[HSE06 on r2SCAN geometries] gallium zinc oxide (amorphous, 5 Ga per 1 Zn), H atom (neighbours Ga at 1.57 Å (which has 3 O), Zn at 2.11 Å (4 O); nearest O at 2.51 and 2.59 Å) at an O vacancy holding two H (charge +2; as one H on metal and a hydroxyl; the missing O was bonded to 2 Ga and 2 Zn; nearest metals Ga at 1.8 Å, Zn at 2.2 Å, Ga at 2.3 Å, Zn at 2.5 Å and Ga at 3.2 Å) (remark: such values missed their lab check, which had only other elements; a learned potential made the glass): NQCC C_Q for ²H = 0.068 MHz, quadrupolar asymmetry parameter ηQ = 0.13
[HSE06 on r2SCAN geometries] amorphous InGaZnO₄ cooled from the melt at 3 K/ps, H atom (of a hydroxyl; nearest O at 0.984 and 1.74 Å; its O has Zn at 1.99 Å (which has 5 O), Zn at 2.00 Å (4 O), In at 2.24 Å (7 O)) at interstitial H (charge -1; as a hydroxyl; nearest metals Ga at 2.4 Å, Zn at 2.5 Å, Zn at 2.6 Å, In at 2.7 Å and In at 2.8 Å) (remark: such values missed their lab check, which had only other elements; a learned potential made the glass; metals trap two of the electrons, and in HSE06 such forms are almost never as stable as charge +1; includes a lasting rearrangement of the glass): NQCC C_Q for ²H = 0.227 MHz, quadrupolar asymmetry parameter ηQ = 0.03
[r2SCAN] amorphous phase of In-Ga-Zn-O with 10:1:1 cation stoichiometry, H atom (neighbours In at 1.92 Å (which has 5 O), In at 1.98 Å (5 O); nearest O at 2.46 and 2.51 Å) at interstitial H (charge -1; as H on metal; nearest metals In at 1.9 Å, In at 2.0 Å, Ga at 2.8 Å, Ga at 3.0 Å and In at 3.1 Å) (remark: such values missed their lab check, which had only other elements; a learned potential made the glass; usually not the lowest form at this charge): NQCC C_Q for ²H = 0.031 MHz, quadrupolar asymmetry parameter ηQ = 0.87
[LAK on r2SCAN geometries] amorphous phase of In-Ga-Zn-O with 2:1:1 cation stoichiometry, H atom (neighbours Zn at 1.62 Å (which has 3 O), Ga at 1.83 Å (4 O); nearest O at 2.45 and 2.65 Å) at interstitial H (charge -1; as H on metal; nearest metals Zn at 1.6 Å, Ga at 1.8 Å, In at 3.0 Å, In at 3.2 Å and Zn at 3.3 Å) (remark: such values missed their lab check, which had only other elements; a learned potential made the glass; usually not the lowest form at this charge): NQCC C_Q for ²H = 0.081 MHz, quadrupolar asymmetry parameter ηQ = 0.03
[LAK on r2SCAN geometries] amorphous phase of In-Ga-Zn-O with 1:3:2 cation stoichiometry, H atom (of a hydroxyl; nearest O at 0.985 and 1.86 Å; its O has Zn at 1.96 Å (which has 4 O), In at 2.11 Å (6 O)) at an O vacancy holding two H (charge +2; as one H on metal and a hydroxyl; the missing O was bonded to 2 Ga and 1 Zn; nearest metals Ga at 1.7 Å, Zn at 1.9 Å, Ga at 2.5 Å, Ga at 3.1 Å and In at 3.5 Å) (remark: such values missed their lab check, which had only other elements; a learned potential made the glass): NQCC C_Q for ²H = 0.233 MHz, quadrupolar asymmetry parameter ηQ = 0.06
[r2SCAN] amorphous phase of In-Ga-Zn-O with 1:3:6 cation stoichiometry, H atom (of a hydroxyl; nearest O at 0.982 and 1.72 Å; its O has Ga at 1.85 Å (which has 5 O), Ga at 2.04 Å (5 O)) at interstitial H (charge +1; as a hydroxyl; nearest metals Zn at 2.4 Å, Ga at 2.4 Å, Ga at 2.5 Å, Ga at 2.5 Å and Zn at 2.6 Å) (remark: such values missed their lab check, which had only other elements; a learned potential made the glass; includes a lasting rearrangement of the glass): NQCC C_Q for ²H = 0.232 MHz, quadrupolar asymmetry parameter ηQ = 0.11
[r2SCAN] indium gallium oxide (amorphous, 1 In per 1 Ga), H atom (neighbours Ga at 1.60 Å (which has 3 O), In at 1.92 Å (5 O); nearest O at 2.37 and 2.51 Å) at interstitial H (charge -1; as H on metal; nearest metals Ga at 1.6 Å, In at 1.9 Å, Ga at 2.7 Å, In at 2.9 Å and Ga at 3.0 Å) (remark: such values missed their lab check, which had only other elements; a learned potential made the glass; usually not the lowest form at this charge): NQCC C_Q for ²H = 0.101 MHz, quadrupolar asymmetry parameter ηQ = 0.03
[HSE06 on r2SCAN geometries] amorphous phase of In-Ga-Zn-O with 4:2:3 cation stoichiometry, H atom (of a hydroxyl; nearest O at 0.978 and 1.82 Å; its O has Zn at 2.01 Å (which has 4 O), Zn at 2.05 Å (5 O), In at 2.25 Å (4 O)) at interstitial H (charge -1; as a hydroxyl; nearest metals Zn at 2.3 Å, Ga at 2.5 Å, Zn at 2.6 Å, In at 2.8 Å and Zn at 2.9 Å) (remark: such values missed their lab check, which had only other elements; a learned potential made the glass; it may ionize in a larger cell; metals trap two of the electrons, and in HSE06 such forms are almost never as stable as charge +1; includes a lasting rearrangement of the glass): NQCC C_Q for ²H = 0.256 MHz, quadrupolar asymmetry parameter ηQ = 0.04
[LAK on r2SCAN geometries] amorphous phase of In-Ga-Zn-O with 3:1:2 cation stoichiometry, H atom (of a hydroxyl; nearest O at 0.977 and 1.90 Å; its O has Zn at 2.05 Å (which has 4 O), In at 2.39 Å (4 O), In at 2.64 Å (6 O)) at interstitial H (charge -1; as a hydroxyl; nearest metals Zn at 2.3 Å, Zn at 2.5 Å, In at 2.6 Å, In at 2.6 Å and In at 2.9 Å) (remark: such values missed their lab check, which had only other elements; a learned potential made the glass; it may ionize in a larger cell; metals trap two of the electrons, and in HSE06 such forms are almost never as stable as charge +1): NQCC C_Q for ²H = 0.258 MHz, quadrupolar asymmetry parameter ηQ = 0.06
[r2SCAN] amorphous phase of In-Ga-Zn-O with 3:1:1 cation stoichiometry, H atom (of a hydroxyl; nearest O at 0.975 and 2.18 Å; its O has In at 2.13 Å (which has 6 O), In at 2.18 Å (6 O), In at 2.25 Å (6 O)) at interstitial H (charge +1; as a hydroxyl; nearest metals In at 2.4 Å, In at 2.5 Å, In at 2.6 Å, Ga at 3.1 Å and In at 3.1 Å) (remark: such values missed their lab check, which had only other elements; a learned potential made the glass): NQCC C_Q for ²H = 0.267 MHz, quadrupolar asymmetry parameter ηQ = 0.01
[LAK on r2SCAN geometries] amorphous phase of In-Ga-Zn-O with 1:1:4 cation stoichiometry, H atom (neighbours In at 1.80 Å (which has 4 O), Zn at 1.95 Å (4 O); nearest O at 2.60 and 2.67 Å) at an O vacancy holding one H (charge +1; as H on metal; the missing O was bonded to 1 In, 1 Ga and 1 Zn; nearest metals In at 1.8 Å, Zn at 2.5 Å, Ga at 2.6 Å, In at 3.2 Å and Zn at 3.4 Å) (remark: such values missed their lab check, which had only other elements; a learned potential made the glass): NQCC C_Q for ²H = 0.050 MHz, quadrupolar asymmetry parameter ηQ = 0.30